First-principles data

| crystal | symmetry | system | method | lowest q = 0 optical phonon frequency ν_opt (minus sign if imaginary) [1/cm] |
|---|---|---|---|---|
| Cd2MnZnTe4 | Cm | - | MACE-MPA-0 (machine-learned potential) | 31.77 |
| CdHgSSe | R3m | - | MACE-MPA-0 (machine-learned potential) | 26.24 |
| ZnO | - | -0.75% uniaxial strain along [11-20] | PET-OMat-S+D3(BJ) (machine-learned potential) | 95.73 |
| CuAu-ordered InGaP2 | P-4m2 | - | PBEsol | 78.24 |
| Cd₃Pb₂Se₄Te | Cm | - | PET-OMat-S (machine-learned potential) | 19.38 |
| ordered Si₀.₅Ge₀.₅ | Ama2 | +3% shear strain between [001] and [010] | PBE | 67.40 |
| PbSrGe₂O₆ | P4/mmm | - | PBE+D3(BJ) | 56.50 |
| BiGaS₃ | R3c | - | PET-OMAD-S (machine-learned potential) | 52.10 |
| NaCl-type InTe | - | -1% biaxial strain in the (001) plane | r2SCAN | 60.77 |
| AuSbZr₂O₆ | P4/mmm | - | SevenNet-0 (machine-learned potential) | -260.6 |
| LuSi₂TaO₈ | I4̄ | - | MACE-MPA-0+D3(BJ) (machine-learned potential) | 137.3 |
| Pb2SSe | R-3m | +1.5% shear strain between [1-100] and [0001] | MACE-MPA-0 (machine-learned potential) | 28.50 |